DFT results

We ran LDA (VWN) on Ta2Pd3Ru3Si4 [I4/mmm, tetragonal] and found that its density of states within about 0.4 eV of the Fermi level is 0.648 states/eV per atom. We ran SCAN on Ta3CN2 [Ima2, orthorhombic] and found that its density of states within about 0.4 eV of the Fermi level is 0.214 states/eV per atom. We ran hybrid DFT (HSE06) on Y6AlCr2N3 [C2/m, monoclinic] (remark: not the ground state) and found that its density of states within about 0.4 eV of the Fermi level is 0.456 states/eV per atom, its spin polarisation near the Fermi level is 3.15 %, its largest spin moment on one atom is 4.418 μB and its energy of mixing from Y2CrN and Y2AlN in the R-3m structure is -2.142 meV/atom. When TiMo3Se2Te6 [P3m1, trigonal] is calculated with r2SCAN+rVV10, the density of states within about 0.4 eV of the Fermi level is 0.238 states/eV per atom. When Co4Ni2AlIn5 [I4/mmm] is calculated with hybrid DFT (HSE06), the density of states within about 0.4 eV of the Fermi level is 0.249 states/eV per atom. When MnZn3O4 [P-43m, cubic] is calculated with r2SCAN+rVV10, the density of states within about 0.4 eV of the Fermi level is 0.234 states/eV per atom, the spin polarisation near the Fermi level is 99.61 %, the largest spin moment on one atom is 4.145 μB and the energy of mixing from ZnO and MnO in the F-43m structure is -11.47 meV/atom. When Li3Ag2HgAt6 [P31m, trigonal] (cell parameters taken from Li3Ag2AuAt6) is calculated with hybrid DFT (HSE06), the density of states within about 0.4 eV of the Fermi level is 0.225 states/eV per atom. When Ta2Au [Fmmm, orthorhombic] is calculated with rSCAN, the density of states within about 0.4 eV of the Fermi level is 0.624 states/eV per atom. We ran rVV10 on Sn2Se3 [C2/m, monoclinic] and found that its density of states within about 0.4 eV of the Fermi level is 0.493 states/eV per atom. When TiTe3 [P21/m] is calculated with r2SCAN+SOC, the density of states within about 0.4 eV of the Fermi level is 0.336 states/eV per atom. When LaScAu2Ga2 [C2/m, monoclinic] is calculated with BLYP, the density of states within about 0.4 eV of the Fermi level is 0.605 states/eV per atom. We ran DFT-LDA on Sr2CaPt3Si6 [C2/m, monoclinic] and found that its density of states within about 0.4 eV of the Fermi level is 0.327 states/eV per atom. When GdAg2Si2 [I4/mmm, tetragonal] is calculated with hybrid DFT (HSE06), the density of states within about 0.4 eV of the Fermi level is 0.194 states/eV per atom, the highest zone-centre vibration of the computed cell is 476.6 cm⁻¹ and the largest spin moment on one atom is 7.117 μB. We ran HSEsol on CoRhSi4 [P4/mmm] and found that its density of states within about 0.4 eV of the Fermi level is 0.174 states/eV per atom. We ran DFT (PBEsol) on BaCd2AgZn [Fmm2] and found that its density of states within about 0.4 eV of the Fermi level is 0.602 states/eV per atom. When IrNiCu4 [P4/mmm] is calculated with DFT-LDA, the density of states within about 0.4 eV of the Fermi level is 0.826 states/eV per atom.